Calculated properties

## ordered CaGe₀.₂₅Si₀.₇₅N₂ [P4̄]
r2SCAN results
volume: 12.3 Å³/atom

## Pd₃LaSe₄ [Pm3̄n]
r2SCAN results
volume: 22.2 Å³/atom

## Re₃W₄CN₂ [P6̄m2]
r2SCAN results
volume: 12.2 Å³/atom

## ordered W₁.₅Mo₁.₅S₁₀ [Pm]
vdW-DF-cx results
density: 4.33 g/cm³
energy above competing phases: 36 meV/atom

## Ge₅P₁₂Se₅ [Pm]
r²SCAN+rVV10 results
net moment: 0.00 μB/atom

## AlScCO [P6₃mc]
HSE06 results
least vertical distance from the electrons' band to the next, near its edge, in HSE06, up to 5 eV: 0.06 eV
limited density-of-states mass of the electrons in HSE06: 1.77 mₑ

## Rh₃NiFe₈ [P4/mmm]
r2SCAN results
largest atomic moment: 3.23 μB
magnetisation: 2.14 T
size of the spin polarisation at Fermi level: 60 %
lead of parallel spins over the best other order: 31 meV per magnetic atom

## IrNiFe₂TaTi₃As₄ [Pmm2]
r2SCAN results
density: 8.89 g/cm³

## AlGaCdSiAs₄(102) slab [P4̄2₁m]
r2SCAN results
surface energy: 0.71 J/m2

## PtSr₄As₂ [I4̄2d]
r2SCAN results
density: 5.57 g/cm³
energy above competing phases: 22 meV/atom
cohesive energy: 3.86 eV/atom

## pyrochlore V₂Dy₂O₇
r²SCAN+U results
remark: 4f moments left out
net moment: 0.18 μB/atom

## MnCuO₃ [P1̄]
r²SCAN+U results
density: 5.69 g/cm³
energy above competing phases: 3 meV/atom

## CdLuF₅ [P2₁/c]
PBE0 results
static permittivity: 10.2

## RhNb₁₂Ge₃ [Fm3̄]
r2SCAN results
bulk modulus: 189 GPa

## tolbachite (CuCl₂)
r²SCAN+rVV10 results
highest vibration at Γ, without the longitudinal shift: 311 cm⁻¹
frequency of the strongest infrared line: 282 cm⁻¹
share of the strongest infrared line in the strength of all: 64 %
strength of the strongest infrared line: 166 km/mol per formula unit
strength per volume of all the infrared lines: 4.08 km/mol per Å³

## HgGa2Ge2Si4Se2 [P-3m1]
HSE06 with spin-orbit coupling where it matters, over all directions results
mean electron mass: 0.27 m_e

## Y3Pd7Au2 [Cmmm]
r2SCAN results
volume: 17.6 Å³/atom

## h-MgO(0001) slab [P6₃/mmc]
r2SCAN results
ionization energy: 5.72 eV
expt.: MgO (Fm-3m): ionisation energy 9.1 eV (UPS)

## Ge₄Te₅ [P3̄m1], spin-orbit: if heavy
Eliashberg theory (on r²SCAN's linear response, with PBEsol's spin-orbit correction) results
coherence length without defects in r2SCAN, with any correction for spin-orbit coupling: 110 nm
spread of the superconducting gap over the Fermi surface in r2SCAN, with any correction for spin-orbit coupling: 102 %
product of λ and the phonons' mean square energy in r2SCAN, with any correction for spin-orbit coupling: 75 meV²

## β-MoMgO₄ [C2/m], temperature: 300
HSE06 results
lattice thermal conductivity in HSE06 at 300 K in the best direction: 2.13 W/(m K)
mean lattice thermal conductivity with one isotope of each element at 300 K by the Boltzmann equation in HSE06: 1.85 W/(m K)
share of the heat-carrying phonons' scattering that is by four-phonon collisions at 300 K by the Boltzmann equation in HSE06: 32.0 %
free path beyond which half of the heat is carried at 300 K by the Boltzmann equation in HSE06: 10.6 nm
lattice thermal conductivity along a at 300 K by the Boltzmann equation in HSE06: 1.81 W/(m K)
lattice thermal conductivity along b at 300 K by the Boltzmann equation in HSE06: 1.69 W/(m K)

## Tl₅KO₃ [P31m]
r2SCAN results
calculated least direct gap: 1.33 eV

## ScYTe₂Se₂ [C2/c]
r2SCAN results
shear modulus: 22 GPa
Young's modulus: 56 GPa

## rock-salt CaTe [Fm-3m]
HSE06, of the electrons alone, at long wavelengths results
birefringence: 0.000
refractive index: 2.398

## ScCoSi [Pnma]
r2SCAN results
largest atomic moment: 0.62 μB
magnetisation: 0.00 T
size of the spin polarisation at Fermi level: 0.00 %
lead of parallel spins over the best other order: -8 meV per magnetic atom

## In₂CuAgTe₄ [I4̄2m]
r²SCAN+rVV10 results
energy of formation: -0.32 eV/atom

## Mo₂Na₂O₇ [C2/m]
HSE06 results
electronic permittivity: 2.68
lowest optical vibration at Γ: 73 cm⁻¹
highest vibration at Γ, with the longitudinal shift: 1013 cm⁻¹

## Sr2YO3 [Immm]
r²SCAN+rVV10 results
shear modulus: 74 GPa
Young's modulus: 182 GPa

## CdNb₁₂Sb₃ [Fm3̄]
revTPSS results
net moment: 0.00 μB/atom

## Th2NiC2 [I4/mmm]
PBEsol results
logarithmic mean energy of the phonons that couple: 28.5 meV
product of λ and the phonons' mean square energy: 367 meV²

## RuFeSi₂ [Fm3̄m]
r2SCAN results
density: 7.77 g/cm³
energy above competing phases: 87 meV/atom
cohesive energy: 5.47 eV/atom
states at Fermi level: 0.08 per eV per atom

## BaSiO₃ [P6₃/mmc]
r2SCAN results
shear modulus: 44 GPa
Young's modulus: 116 GPa

## AlMoGe [Fdd2]
r2SCAN results
density: 7.25 g/cm³
cohesive energy: 4.62 eV/atom
states at Fermi level: 0.588 per eV per atom